First-principles data

MnBa2As2 (Ibam, orthorhombic) was studied in r2SCAN + spin-orbit coupling, where its orbital moment of Mn with magnetisation in the [1 −0.10 0] direction equals 0.014 μ_B and its orbital moment of Mn with magnetisation in the [0.35 1 0] direction equals 0.013 μ_B.
cubic PbS(100) covered by SiO2(001) [I-42d] was studied in r2SCAN+rVV10, where its ideal work of separation equals 0.62 J/m2 and its interface dipole equals 1.03 eV.
quaternary Heusler AlCoFeTi was studied in HSE06 + spin-orbit coupling, where its S (undoped, τ ∝ 1/DOS, 900 K) equals 708 μV/K.
Within r²SCAN, Cs2LiMnC6N6 (C2/m, monoclinic) is found to have an electron effective mass for density of states calculations of 3.9 m_0, an effective density of states in the conduction band at 300 K of 1.9e+20 per cm³, a separation between the lowest conduction band and the next one of the same spin of 0.00 eV, an energy separation to the opposite-spin conduction band minimum of 2.63 eV, a hole effective mass of 4.9 m_0 and a valence band DOS mass of 2.7 m_0.
Within r²SCAN, AuBi5Na2O11 (P4/mbm, tetragonal) is found to have a magnitude of CQ(Au) of 412 MHz and a highest Au NQR frequency of 206 MHz.
Within r²SCAN, Sr2Ir2Ga2B (C2/m) is found to have a principal component of the electric field gradient at the iridium site of 9.10 ×10²¹ V/m² and an asymmetry parameter η of the Ir EFG tensor of 0.38.
C16H12N4O2S (P-1) was studied in r2SCAN+rVV10 shifted to the HSE06 gap, where its direct contribution to the absorption coefficient at 589 nm equals 0.00 per μm.
Within r²SCAN, AuCuIrMg3Y3 (P-6, hexagonal) is found to have a principal component of the electric field gradient at the iridium site of 26.7 ×10²¹ V/m², an asymmetry parameter η of the Ir EFG tensor of 0.00, a magnitude of CQ(Ir) of 527 MHz and a highest Ir NQR frequency of 264 MHz.
Within r2SCAN+rVV10, cubic ZnGa2O4(100) covered by 2H delafossite AgAlO2(10-10) is found to have an ideal work of separation of 0.73 J/m2.
CaF (P4/nmm) was studied in r2SCAN+rVV10, where its average Ca Bader charge equals 0.89 e.
Within r²SCAN, AuTc2Zr3 (P4/mmm, tetragonal) is found to have a magnitude of CQ(Au) of 248 MHz and a highest Au NQR frequency of 124 MHz.
Al(111) on HfC(110) (rock salt structure) was studied in r2SCAN+rVV10, where its ideal work of separation equals 3.80 J/m2, its Wad (capped at 2γ_metal) equals 2.03 J/m2 and its contact angle equals 0 deg.